Calculated properties

Task: estimate the PBEsol ΔSCF on r2SCAN+rVV10 geometries result for a C atom (in C6H18HfN3; bonded to 3 H and N; one of 2 alike) of the adsorbed product of the step N-Hf(NEtMe)3* + NH3 → N-Hf(NH2)(NEtMe)2* + HNEtMe (earlier: Hf(NEtMe)4 binds at N-H and loses NEtMe as HNEtMe) on β-Si3N4(0001) with 6.0 NH2 and 6.0 NH per nm² (coverage 0.67 per nm²) (remark: not checked against measurements; the product may have lower forms).
Answer: C 1s BE shift with respect to C attached to 3 H and one N in gas-phase tetrakis(ethylmethylamino)hafnium -1.51 eV

Q: What does GGA-PBEsol give for Si-doped Ir(111) with 0.25 ML Si substituted in the surface layer (remark: the added element's arrangement is assumed)?
A: The E_vac − EF is 5.39 eV.

Task: estimate the rev-vdW-DF2 with HSE06 band edges result for hydrogen replacing sulfur (H(S)) in hexagonal cadmium(II) sulfide (with the pure elements as reservoirs) (remark: not checked against measurements).
Answer: energy of defect formation with the Fermi level at the gap centre 2.23 eV and stable charge state q at midgap EF 1 e

Q: What does rev-vdW-DF2 give for Ni(CH2CHCH2)2* → Ni(CH2CHCH2)(CH2CCH2)* + H* on the Si-terminated NiSi2(111) surface (remark: this method puts whole depositions too far uphill)?
A: The ΔE of reaction with adsorbates at infinite separation is 0.21 eV.

Task: estimate the DD-RSH-CAM result for H on O's site in α-quartz SiO2 (space group P3221) (remark: this method missed its lab check).
Answer: most positive stable charge 1 e and lowest thermodynamically stable charge state -1 e

Task: estimate the LAK on r2SCAN geometries result for an H atom (neighbours Ga at 1.53 Å (which has 3 O); nearest O at 2.53 and 2.70 Å) at an O vacancy holding one H (charge -1; as H on metal; the missing O was bonded to 3 Ga; nearest metals Ga at 1.6 Å, Ga at 1.8 Å, Ga at 2.1 Å, Ga at 3.4 Å and Ga at 3.6 Å) in amorphous In-Ga-Zn oxide (In:Ga:Zn = 1:3:2) (remark: such values missed their lab check, which had only other elements; a learned potential made the glass; metals trap two of the electrons, and in HSE06 such forms are almost never as stable as charge +1).
Answer: ²H quadrupole coupling C_Q (eQV_zz/h) 0.088 MHz and quadrupole asymmetry parameter η 0.03

Task: estimate the r2SCAN on HSE06 geometries result for the complex formed by nitrogen replacing oxygen and a missing aluminum atom (N(O)–V(Al)) in α-aluminium oxide (space group R-3c) (charge -1, spin 1/2, about C1 symmetry, nucleus: Al with 6 O at 1.84 to 1.96 Å, 2.72 Å from the atom with the most spin).
Answer: ²⁷Al CQ 3.22 MHz and Voronoi atomic spin population ρ 0.009 electrons

Task: estimate the LDA result for perovskite BaTiO3 with 2 Ba replaced by Ca in a supercell of 8 formula units (one quasi-random cell, stress-free, space group P4mm, pseudocubic axes a ≤ b ≤ c) (remark: the same calculation in r2SCAN+rVV10 missed its lab check; the perovskite cell's tilts and polarity may come from its cation order; the cell is polar, so this may be a frozen ferroelectric's response).
Answer: soft-mode frequency (E ∥ a) 84 1/cm, polar soft-mode frequency ωSM along b 84 1/cm, soft TO mode frequency for E ∥ c 171 1/cm, soft-mode fraction of the ionic dielectric tensor component ε_ion,aa 0.92, relative contribution of the soft mode to the lattice dielectric constant along b 0.92 and c-axis soft-mode contribution normalized to the c-axis ionic dielectric constant 0.34